Task: estimate the the RPA on formation and cohesion (on r²SCAN's orbitals) result for chalcopyrite MgSiAs2 [I-42d] (remark: from grey As).
Answer: energy of formation from the elements within the RPA -0.41 eV/atom

Task: estimate the the RPA on formation and cohesion (on r²SCAN's orbitals) result for V4Si2C [Pbam].
Answer: energy of formation from the elements within the RPA -0.52 eV/atom

Task: estimate the the RPA on formation and cohesion (on r²SCAN's orbitals) result for monoclinic Na2CN2 [C2/m].
Answer: energy of formation from the elements within the RPA -0.53 eV/atom and atomisation energy per atom within the random phase approximation (RPA) 4.26 eV/atom

Q: What does the RPA on formation and cohesion (on r²SCAN's orbitals) give for monoclinic BiSb3S6 [P2_1/m]?
A: The energy of formation from the elements within the RPA is -0.335 eV/atom and the atomisation energy per atom within the random phase approximation (RPA) is 3.05 eV/atom.

Q: What does the RPA on formation and cohesion (on r²SCAN's orbitals) give for rock-salt LaP [Fm-3m]?
A: The energy of formation from the elements within the RPA is -1.70 eV/atom.
In the lab, it shows a formation enthalpy of -72.2 kcal/mol (NaCl type).

Q: What does the RPA on formation and cohesion (on r²SCAN's orbitals) give for orthorhombic BaSn [Cmcm] (remark: from white Sn)?
A: The energy of formation from the elements within the RPA is -0.839 eV/atom.

Q: What does the RPA on formation and cohesion (on r²SCAN's orbitals) give for brownmillerite-type Sr2In2O5 (remark: from fcc In)?
A: The energy of formation from the elements within the RPA is -2.39 eV/atom.

Q: What does the RPA on formation and cohesion (on r²SCAN's orbitals) give for cubic antiperovskite La3AlN?
A: The energy of formation from the elements within the RPA is -0.767 eV/atom.

Task: estimate the the RPA on formation and cohesion (on r²SCAN's orbitals) result for B1 TaC.
Answer: energy of formation from the elements within the RPA -0.73 eV/atom and atomisation energy per atom within the random phase approximation (RPA) 8.31 eV/atom
Measurements on TaC (Fm-3m) find a formation enthalpy of -0.7499 eV/atom (298 K) and a cohesive energy of 8.485 eV per atom (NaCl-type).

Q: What does the RPA on formation and cohesion (on r²SCAN's orbitals) give for tetragonal CaCo2Ge2 [I4/mmm] (remark: from ferromagnetic hcp Co)?
A: The energy of formation from the elements within the RPA is -0.358 eV/atom.

Task: estimate the the RPA on formation and cohesion (on r²SCAN's orbitals) result for NiAs-type CuSn (remark: from white Sn).
Answer: energy of formation from the elements within the RPA -0.072 eV/atom

Q: What does the RPA on formation and cohesion (on r²SCAN's orbitals) give for rhombohedral La2NCl [R-3m]?
A: The energy of formation from the elements within the RPA is -1.71 eV/atom.

Task: estimate the the RPA on formation and cohesion (on r²SCAN's orbitals) result for orthorhombic Mg2VO3 [Immm] (remark: from bcc V and O2 molecules).
Answer: energy of formation from the elements within the RPA -2.693 eV/atom

Task: estimate the the RPA on formation and cohesion (on r²SCAN's orbitals) result for tetragonal Li5PS [P4/mmm].
Answer: energy of formation from the elements within the RPA -1.07 eV/atom and atomisation energy per atom within the random phase approximation (RPA) 2.97 eV/atom

Task: estimate the the RPA on formation and cohesion (on r²SCAN's orbitals) result for cubic TiFeCoSi [F-43m] (remark: from hcp Ti and ferromagnetic hcp Co).
Answer: energy of formation from the elements within the RPA -0.486 eV/atom

Q: What does the RPA on formation and cohesion (on r²SCAN's orbitals) give for tetragonal K2SrF4 [I-42d]?
A: The energy of formation from the elements within the RPA is -3.43 eV/atom.

Q: What does the RPA on formation and cohesion (on r²SCAN's orbitals) give for hexagonal NaBC [P6_3/mmc]?
A: The energy of formation from the elements within the RPA is -0.14 eV/atom and the atomisation energy per atom within the random phase approximation (RPA) is 4.71 eV/atom.

Q: What does the RPA on formation and cohesion (on r²SCAN's orbitals) give for cubic CoScTe [F-43m] (remark: from ferromagnetic hcp Co)?
A: The energy of formation from the elements within the RPA is -0.82 eV/atom.

Q: What does the RPA on formation and cohesion (on r²SCAN's orbitals) give for orthorhombic CaNiIn2 [Cmcm] (remark: from fcc In)?
A: The energy of formation from the elements within the RPA is -0.37 eV/atom.

Q: What does the RPA on formation and cohesion (on r²SCAN's orbitals) give for orthorhombic VCoSi [Pnma] (remark: from ferromagnetic hcp Co)?
A: The energy of formation from the elements within the RPA is -0.50 eV/atom.

Task: estimate the the RPA on formation and cohesion (on r²SCAN's orbitals) result for Li2LaZn2Si2 [R-3m].
Answer: energy of formation from the elements within the RPA -0.458 eV/atom

Task: estimate the the RPA on formation and cohesion (on r²SCAN's orbitals) result for rhombohedral In2Se2S [R3m] (remark: from fcc In).
Answer: energy of formation from the elements within the RPA -0.673 eV/atom

Q: What does the RPA on formation and cohesion (on r²SCAN's orbitals) give for rhombohedral Fe3CoGa [R-3m] (remark: from ferromagnetic hcp Co)?
A: The energy of formation from the elements within the RPA is -0.112 eV/atom.

Q: What does the RPA on formation and cohesion (on r²SCAN's orbitals) give for monoclinic CaC2-III?
A: The energy of formation from the elements within the RPA is -0.23 eV/atom and the atomisation energy per atom within the random phase approximation (RPA) is 5.49 eV/atom.
As measured, CaC2 (I4/mmm) has a formation enthalpy of -58.99 kJ/mol (298 K).

Q: What does the RPA on formation and cohesion (on r²SCAN's orbitals) give for orthorhombic MgB2O4 [Pbcn]?
A: The energy of formation from the elements within the RPA is -2.74 eV/atom and the atomisation energy per atom within the random phase approximation (RPA) is 5.94 eV/atom.

Q: What does the RPA on formation and cohesion (on r²SCAN's orbitals) give for K2LiGaF6 [Fm-3m]?
A: The energy of formation from the elements within the RPA is -3.079 eV/atom.

Task: estimate the the RPA on formation and cohesion (on r²SCAN's orbitals) result for Co2Si [Pnma] (remark: from ferromagnetic hcp Co).
Answer: energy of formation from the elements within the RPA -0.287 eV/atom
As measured, Co2Si (Pnma) has a formation enthalpy of -115.4 kJ/mol.

Task: estimate the the RPA on formation and cohesion (on r²SCAN's orbitals) result for rhombohedral In3Te2 [R-3m] (remark: from fcc In).
Answer: energy of formation from the elements within the RPA -0.30 eV/atom

Q: What does the RPA on formation and cohesion (on r²SCAN's orbitals) give for rhombohedral ZrTaC2 [R-3m] (remark: from hcp Zr)?
A: The energy of formation from the elements within the RPA is -0.93 eV/atom.

Q: What does the RPA on formation and cohesion (on r²SCAN's orbitals) give for orthorhombic La3Ni2In7 [Cmmm] (remark: from fcc In)?
A: The energy of formation from the elements within the RPA is -0.47 eV/atom.

Q: What does the RPA on formation and cohesion (on r²SCAN's orbitals) give for zinc-blende MgTe?
A: The energy of formation from the elements within the RPA is -1.10 eV/atom and the atomisation energy per atom within the random phase approximation (RPA) is 2.90 eV/atom.
When MgTe (phase not stated) is measured, the formation enthalpy is -50 kcal/mol (298 K) and the cohesive energy is 132 kcal/mol (four-coordinate structure).

Q: What does the RPA on formation and cohesion (on r²SCAN's orbitals) give for hexagonal LaZnTl [P6_3/mmc]?
A: The energy of formation from the elements within the RPA is -0.392 eV/atom.